| Compound | Space group | Method | me* [mₑ] |
|---|---|---|---|
| orthorhombic lithium metagermanate | Cmc21, #36 | PBE+D3 | 0.53 |